Simulation summary

* amorphous HfO2 with 6.7 OH/nm², tetrakis(dimethylamido)hafnium adsorbed on a full inhibitor layer of 1,3-dimethylimidazol-2-ylidene (bound by IMe + H* → C5H9N2*; 0.8 per nm²), surface cell area 1.19 nm², p = 10 Pa: transition-state theory on optB88-vdW//r2SCAN+rVV10 (remark: not checked against measurements; crowded by its periodic images; one patch of a glass that a learned potential made; with estimated vibrations) log10(θ) at adsorption-desorption equilibrium for the intact molecule, 250 °C, reactions ignored -2.1
* dried amorphous SiO2, with strained, exposed Si and 1.4 free OH per nm², tricarbonyl(trimethylenemethane)ruthenium adsorbed on a full inhibitor layer of aniline (bound by aniline → C6H6N* + H*; 1.4 per nm²), 1.45 nm² cell, gas at 10 Pa: transition-state theory on r2SCAN+rVV10 (remark: not checked against measurements; one patch of a glass that a learned potential made; the slab has a lower form; with estimated vibrations) log10(θ) at adsorption-desorption equilibrium for the intact molecule, 250 °C, reactions ignored -8.0
* amorphous Al2O3 with 7.2 OH/nm², 1-hexyne adsorbed, surface cell area 1.11 nm², p = 10 Pa: transition-state theory on r2SCAN+rVV10 (remark: not checked against measurements; includes a surface proton's move; one patch of a glass that a learned potential made; the slab has a lower form) log10(θ) at adsorption-desorption equilibrium for the intact molecule, 250 °C, reactions ignored -5.5
* bare (110) face of tungsten, HfCl4 adsorbed on a full inhibitor layer of trimethylamine (bound by NMe3 → C3H8N* + ½ H2; 3.4 per nm²), surface cell area 1.48 nm², p = 10 Pa: transition-state theory on rev-vdW-DF2//r2SCAN+rVV10 (remark: not checked against measurements; it binds more strongly between the inhibitors; rates may be too high at low temperature; with estimated vibrations) log10(θ) at adsorption-desorption equilibrium for the intact molecule, 250 °C, reactions ignored -9.5
* bare (0001) face of ruthenium, dichlorobis(cyclopentadienyl)hafnium adsorbed on a full inhibitor layer of acetylacetone (enol) (bound by Hacac → C5H7O2* + ½ H2; 2.5 per nm²), less one molecule per cell,, surface cell area 1.57 nm², p = 10 Pa: transition-state theory on r2SCAN+rVV10 (remark: not checked against measurements; with estimated vibrations) log10(θ) at adsorption-desorption equilibrium for the intact molecule, 250 °C, reactions ignored -2.4
* a-Si3N4 with 4.3 NH2/nm² and 4.3 NH/nm², tetrakis(dimethylamido)hafnium adsorbed on a full inhibitor layer of acetylacetone (enol) (bound by Hacac + NH2* → C5H7O2* + NH3; 3.4 per nm²), surface cell area 1.16 nm², p = 10 Pa: transition-state theory on r2SCAN+rVV10 (remark: not checked against measurements; one patch of a glass that a learned potential made; the slab has a lower form; with estimated vibrations) log10(θ) at adsorption-desorption equilibrium for the intact molecule, 250 °C, reactions ignored -10.1
* TiN(111) terminated by a full O overlayer where the next N plane would sit, with one H per three O, acetylacetone (enol) adsorbed, surface cell area 0.93 nm², p = 10 Pa: transition-state theory on optB88-vdW//r2SCAN+rVV10 (remark: not checked against measurements) log10(θ) at adsorption-desorption equilibrium for the intact molecule, 250 °C, reactions ignored -3.6